According to rVV10, iron cobalt germanide (Fe2CoGe) (space group #123) (remark: without LO-TO splitting) has a maximum zone-center phonon frequency (no LO-TO splitting) of 280 1/cm.
At the DFT (PBEsol) level, Pb2ZnNSb (space group #11) shows a calculated electronic band gap of 0.00 eV.
According to r2SCAN+rVV10, lithium lutetium rhodium antimonide (LiLuRhSb) (space group #216) (cell parameters taken from LiScRhSb) has a calculated minimum direct band gap of 1.336 eV.
At the rVV10 level, W6TeS3 (space group #38) shows a calculated electronic band gap of 0.00 eV.
According to rev-vdW-DF2, In5Ga3Se7S (space group #156) (under biaxial strain of +1.6% in the (0001) plane) has a total energy per atom referenced to zero strain of 3.372 meV atom⁻¹ and an average in-plane stress (tensile positive) of 1.227 GPa.
At the r2SCAN+D3(BJ)-ATM level, C5H3BrN2O2 (space group #1) (at 4 gigapascals) shows an electron band mass of 1.70 m0.
According to MEAM (force field), Pt7Co (space group I4/mmm) (remark: not the ground state) has a B0 of 269 GPa.
At the hybrid DFT (HSE06) level, cadmium zinc telluride (CdZnTe2) (space group #115) (under uniaxial strain of +2% in the [110] direction) shows a lattice parameter along the a axis of 4.506 angstrom, a c of 6.343 angstrom, a density of 5.584 g cm⁻³, a ⟨dNN⟩ of 2.722 angstrom, a shortest Cd–neighbor distance in the first coordination shell of 2.827 angstrom and a first-shell Cd bond distance (max.) of 2.827 angstrom.
At the DFT (r2SCAN) level, Na2Ta2Se3S (space group #156) shows a GH of 49.62 GPa, a Young's modulus (Voigt–Reuss–Hill average) of 122.2 GPa, a C11 of 159.7 GPa, a C12 of 45.26 GPa and a C13 of 36.93 GPa.
According to DFT (PBEsol), the Co-Cu compound Co4Cu5 (space group #139) has a density of 9.335 g cm⁻³, a ⟨dNN⟩ of 2.422 angstrom, a lattice parameter along the a axis of 7.527 angstrom, a c of 3.476 angstrom and an average Cu-site bond length (12 nearest neighbors) of 2.509 angstrom.
According to DFT (r2SCAN), the Ce-Pt-Zn compound CePt2Zn3 (space group #191) (remark: doubtful) has a formation enthalpy of -0.74 eV per atom.
At the DFT-LDA level, hafnium zirconium niobium sulfide (Hf2Zr2NbS10) (space group #156) (at 2 gigapascals) shows a near-Fermi-level density of states (DOS, window half-width ≈ 0.4 eV) of 0.206 states/eV per atom.